* LiAl₃ in Pm3̄m, Al_Li-V_Li pair: DFT (r2SCAN) (remark: this method missed its lab check on diffusion in compounds) activation barrier for hopping 1.32 eV, activation energy for diffusion (formation + migration), stoichiometric crystal at 300 °C 2.21 eV, activation energy for migration, measured from the lowest-lying metastable configuration on the path 0.91 eV
* Ta vacancy on Al/Ta-terminated D022 Al3Ta(112), without surface reconstruction: DFT (r2SCAN) (remark: this method missed its lab check on pure metals' adatoms; uses lower magnetic states in which it wasn't relaxed) migration barrier parallel to [111̄] 5.83 eV, Arrhenius activation energy for diffusion (formation + migration) in direction [111̄], stoichiometric material at 300 °C 6.05 eV
* 3C-SiC in F-43m, P migration by the interstitial mechanism, path: the lowest for long-range travel, charge +1: DFT (r2SCAN) (remark: a change of spin could lower the barrier; not checked against measurements) activation barrier for hopping 2.42 eV
* cubic Y2O3 in Ia-3, B migration by the vacancy mechanism, path: the lowest for long-range travel, on Y's site, paired with a vacancy of Y, charge -3: hybrid DFT (HSE06) (remark: not checked against measurements) activation barrier for hopping 2.52 eV
* rock-salt zirconium nitride, He diffusing interstitially, path: the lowest for long-range travel: RPBE (remark: not checked against measurements) activation barrier for hopping 0.93 eV, volume of migration, defined as +∂Em/∂p 2.8 Å^3, strain derivative of the migration barrier for biaxial strain in the (001) plane (tensile positive), minimum over orientations -210 meV/%, highest slope of migration energy vs. tensile biaxial strain in the (001) plane among hop orientations 9 meV/%, smallest signed change in migration barrier per unit tensile strain over all orientations, uniaxial stress along [100] -86 meV/%, max. dE_m/dε over orientations (uniaxial stress ∥ [100], tensile ε > 0) 94 meV/%
* Si adatom on the C49-type ZrSi₂(021) surface terminated by Si atoms, most stable rearrangement of the surface atoms found with 1×1 periodicity: RPBE (remark: the same calculation in r2SCAN missed its lab check on pure metals' adatoms; a lower path may exist; uses lower magnetic states in which it wasn't relaxed) migration energy Em for motion across [100] 0.89 eV, sum of formation and migration energies for diffusion across [100], stoichiometric composition at 300 °C 1.10 eV
* single Hf vacancy at the mixed Al/Hf-terminated HfAl(111) surface (CrB type), bulk-truncated surface, most stable termination: DFT-PBEsol (remark: the same calculation in r2SCAN missed its lab check on pure metals' adatoms; its lowest form is Al vacancy plus Al on Hf's site; a lower path may exist) migration energy Em for motion across [101̄] 1.83 eV, sum of formation and migration energies for diffusion across [101̄], stoichiometric composition at 300 °C 2.60 eV, barrier height for diffusion across [101̄] (lowest metastable state on the path taken as zero) 1.64 eV
* the Ti adatom on Si-terminated C49 TiSi2(021), ideal cut: DFT-PBEsol (remark: the same calculation in r2SCAN missed its lab check on pure metals' adatoms; a lower path may exist; uses lower magnetic states in which it wasn't relaxed; another, rearranged cut of this plane is lower; this ideal face wouldn't be stable in equilibrium) migration energy Em for motion across [100] 1.87 eV, sum of formation and migration energies for diffusion across [100], stoichiometric composition at 300 °C 3.19 eV
* Rh_ad on fcc Rh(111), without surface reconstruction: DFT-PBEsol (remark: the same calculation in r2SCAN missed its lab check) saddle-point energy for migration relative to the initial site 0.20 eV, activation energy of diffusion, formation plus migration 1.86 eV
* vacant Si site on the Si-terminated (211) facet of Ta₂Si (structure type CuAl₂), most stable rearrangement of the surface atoms found with 1×1 periodicity: RPBE (remark: the same calculation in r2SCAN missed its lab check on pure metals' adatoms; this form of the face wouldn't be stable in equilibrium) migration barrier parallel to [1̄11] 1.27 eV, Arrhenius activation energy for diffusion (formation + migration) in direction [1̄11], stoichiometric material at 300 °C 1.61 eV, migration energy Em for motion across [1̄11] 2.41 eV, sum of formation and migration energies for diffusion across [1̄11], stoichiometric composition at 300 °C 2.75 eV
* AlTiN₂ in I4₁/amd, Ni diffusing by the vacancy mechanism, ordered alloy, substitutional on the N site, paired with a N vacancy: PBEsol on r2SCAN geometries (remark: not checked against measurements; activation energies built on it missed their lab check) migration energy for three-dimensional diffusion 3.35 eV, highest transition-state energy among the impurity hops, referenced to the ground-state impurity–vacancy complex 1.13 eV
* hafnium nitride (HfN) in Fm3̄m, Al diffusing by the vacancy mechanism, substituting for Hf, as a complex with a vacant Hf site: RPBE on r2SCAN geometries (remark: not checked against measurements; activation energies built on it missed their lab check) migration energy for three-dimensional diffusion 3.92 eV, highest transition-state energy among the impurity hops, referenced to the ground-state impurity–vacancy complex 1.79 eV
* tantalum (Ta) in Im3̄m, W diffusing by the vacancy mechanism, substituting for Ta, as a complex with a vacant Ta site: PBEsol on r2SCAN geometries (remark: not checked against measurements) migration energy for three-dimensional diffusion 1.52 eV, highest transition-state energy among the impurity hops, referenced to the ground-state impurity–vacancy complex 1.52 eV, solute–vacancy binding enthalpy at 0 K (positive when the pair is bound) 0.10 eV
* TiAl3 in I4/mmm, Ge migration by the vacancy mechanism, on Al's site, paired with a vacancy of Al: RPBE on r2SCAN geometries (remark: not checked against measurements; an upper bound; activation energies built on it missed their lab check) in-plane migration barrier, (001) plane 0.93 eV, upper bound on the migration barrier for three-dimensional diffusion 1.22 eV, highest transition-state energy among the impurity hops, referenced to the ground-state impurity–vacancy complex 0.72 eV
* Ti₂CN in I4₁/amd, Ru diffusing by the vacancy mechanism, ordered alloy, substitutional on the Ti site, paired with a Ti vacancy: optB86b-vdW on r2SCAN geometries (remark: not checked against measurements; activation energies built on it missed their lab check) migration energy for three-dimensional diffusion 4.16 eV, highest transition-state energy among the impurity hops, referenced to the ground-state impurity–vacancy complex 4.18 eV
* cobalt disilicide (CoSi₂) in Fm3̄m, Ge diffusing interstitially: optB86b-vdW on r2SCAN geometries (remark: not checked against measurements; a lower, disordered structure isn't counted) migration energy for three-dimensional diffusion 2.72 eV, dissolution energy of Ge at the rate-limiting saddle point (reference: bulk germanium) 4.75 eV